First-principles data

- (Ca, Si) co-doped layered hexagonal AlN with 8.33% Ca and 8.33% Si on the cation sites, layers held flat, fully relaxed Al40Ca4Si4N48 supercell, one special quasi-random structure: r2SCAN+rVV10 CN_eff(Al) 4.5, d_mean(Al), bond length 1.952 Å, CN_eff(Ca) 4.9, d_mean(Ca), bond length 2.199 Å, CN_eff(Si) 4.8, d_mean(Si), bond length 1.866 Å
- the product complex of the gas-phase ligand exchange Al(CH3)2Cl + AlH3 → AlH(CH3)2 + AlH2Cl, singlet: ωB97M-V//ωB97X-D3(BJ) (remark: not checked against measurements) enthalpy change from the free reactants at 298 K -121.8 kJ mol⁻¹
- tantalum diboride (P6/mmm), H hopping between interstitial positions: r2SCAN+rVV10 on rescaled r2SCAN geometries (remark: not checked against measurements; the real crystal is probably full of vacancies, unlike this ideal one) migration energy Em within the (001) plane excluding ZPE 0.43 eV, diffusion barrier in the (001) plane with r2SCAN zero-point correction 0.41 eV
- clean Cu(100) single-crystal surface, ordered monolayer of the phosphonic acid C10H6F17O3P (R-PO(OH)2 → RPO3* + H2, R = 1H,1H,2H,2H-perfluorodecyl), Γ = 2.63 molecules nm⁻², 1/cell: rev-vdW-DF2 (remark: not checked against measurements) reaction energy per molecule relative to the uncoated surface and gas-phase molecules (negative = favorable) -1.91 eV, reaction energy per unit area relative to the uncoated surface and gas-phase molecules (negative = favorable) -5.0 eV/nm², substrate work function before coating 4.81 eV